| Crystal | Symmetry | System | Functional | Remark | Result |
|---|---|---|---|---|---|
| AuAg4 | I4/mmm | - | MS0 | - | DOS within ~0.2 eV of E_F 0.242 states/eV per atom |
| Nb₃SiN(110) | Cmcm | d_slab = 6.3 Å | GGA-PBEsol | - | DOS within ~0.2 eV of E_F 0.719 states/eV per atom |
| PdIrGe(100) | P4/nmm | d_slab = 3.8 Å | WC | - | DOS within ~0.2 eV of E_F 1.032 states/eV per atom |
| CuTiZr(100) | P4/nmm | d_slab = 7.6 Å | GGA-PBEsol | - | DOS within ~0.2 eV of E_F 1.190 states/eV per atom |
| SnWS₂Se₂ | Cm | 2D sheet, number of layers: 1 | HSE06 | - | DOS within ~0.2 eV of E_F 0.233 states/eV per atom |
| GaNi₂Ge₂(100) | Pmmn | d_slab = 8.0 Å | HISS+SOC | - | DOS within ~0.2 eV of E_F 0.249 states/eV per atom |
| Ni₂Co₆Fe | - | (001)-cut slab, film thickness ~10 Å, plane indexed on the ordered lattice | r²SCAN | - | DOS within ~0.2 eV of E_F 0.879 states/eV per atom; spin polarization near E_F -69.17 %; maximum spin magnetic moment on a single atom 2.759 μB |
| Ir₅W₄Ta(110) | P4/mmm | d_slab = 5.9 Å | optB88-vdW | - | DOS within ~0.2 eV of E_F 1.004 states/eV per atom |
| Pd₃Ta(100) | Pmmn | d_slab = 4.5 Å | rev-vdW-DF2 | - | DOS within ~0.2 eV of E_F 0.765 states/eV per atom |
| Au₅YLa₄(101) | P4/mmm | d_slab = 14.4 Å | r²SCAN+SOC | - | DOS within ~0.2 eV of E_F 0.740 states/eV per atom |
| RhVSb | F-43m | - | WC | - | DOS within ~0.2 eV of E_F 0.898 states/eV per atom; mean Fermi speed 1.653 10⁵ m/s; spin polarization near E_F 99.64 %; maximum spin magnetic moment on a single atom 0.994 μB |
| Ir₄In₂CaGe₄ | - | (001)-cut slab, slab thickness of about 13 Å, indexed in the ordered cell, Ge atoms nearest the surface replaced with Sn | GGA-PBEsol | - | DOS within ~0.2 eV of E_F 0.416 states/eV per atom |
| CoNi2Ga6 | P-3m1 | (10-10) surface, 3.5 Å film | HSE06 | - | DOS within ~0.2 eV of E_F 0.347 states/eV per atom |
| Co₃Si | Cmcm | - | BEEF-vdW | - | DOS within ~0.2 eV of E_F 0.625 states/eV per atom; spin polarization near E_F -30.37 %; maximum spin magnetic moment on a single atom 1.587 μB |
| Ru₅ZrSc₄(101) | P4/mmm | d_slab = 12.5 Å | GGA-PBEsol | - | DOS within ~0.2 eV of E_F 0.887 states/eV per atom |
| Cr₂Ti₂C₃N(11-20) | R-3m | d_slab = 5.9 Å | r²SCAN+rVV10 | - | DOS within ~0.2 eV of E_F 0.525 states/eV per atom |
| NiCoBaP₂ | - | (100)-cut slab, ~8 Å thick | GGA-PBEsol | doubtful | DOS within ~0.2 eV of E_F 0.615 states/eV per atom |
| AlAg₇(100) | I4/mmm | d_slab = 6.1 Å | r²SCAN+SOC | - | DOS within ~0.2 eV of E_F 0.292 states/eV per atom |
| CuPtZr₄ | P4/mmm | - | MS-B86bl | - | DOS within ~0.2 eV of E_F 0.632 states/eV per atom |
| TaZrO₄(001) | P2₁/c | d_slab = 5.3 Å | LDA | - | DOS within ~0.2 eV of E_F 0.522 states/eV per atom |
| GaNiRh₂Sc₄(10-10) | R-3m | d_slab = 6.5 Å | HSE06 | - | DOS within ~0.2 eV of E_F 0.504 states/eV per atom |
| Bi₂Pd₄Sr(001) | P4₂/mnm | d_slab = 10.9 Å | r²SCAN+SOC | - | DOS within ~0.2 eV of E_F 0.627 states/eV per atom |
| NiMgSi(010) | Pnma | d_slab = 5.9 Å | r²SCAN | - | DOS within ~0.2 eV of E_F 0.386 states/eV per atom |
| hR24-WB₃(10-10) | - | d_slab = 7.5 Å | mBEEF | - | DOS within ~0.2 eV of E_F 0.290 states/eV per atom |
| SnRu₅Ti₄ | P4/mmm | - | GGA-PBEsol | - | DOS within ~0.2 eV of E_F 0.212 states/eV per atom |
| Cu₃AuPd₂ | P4/mmm | - | GGA-PBEsol | - | DOS within ~0.2 eV of E_F 0.279 states/eV per atom |
| AlCu₄Sc₅(101) | P4/mmm | d_slab = 12.6 Å | r²SCAN+D3(BJ)-ATM | doubtful | DOS within ~0.2 eV of E_F 0.720 states/eV per atom |
| Ni₂Ru₂Mo(110) | I4mm | d_slab = 3.7 Å | GGA-PBEsol | - | DOS within ~0.2 eV of E_F 1.500 states/eV per atom |
| InNi₂CoSb(11-20) | P-6m2 | d_slab = 4.1 Å | SCAN+rVV10 | - | DOS within ~0.2 eV of E_F 0.990 states/eV per atom |
| Ir2Pt | P-3m1 | - | HISS | - | DOS within ~0.2 eV of E_F 0.750 states/eV per atom; mean Fermi speed 6.702 10⁵ m/s |
| W₆Ta₅Hf(001) | Immm | d_slab = 13.7 Å | r²SCAN+SOC | - | DOS within ~0.2 eV of E_F 0.944 states/eV per atom |
| La2Sc2BiSb | I4mm | (100) surface, 9.0 Å film | AM05 | - | DOS within ~0.2 eV of E_F 1.519 states/eV per atom |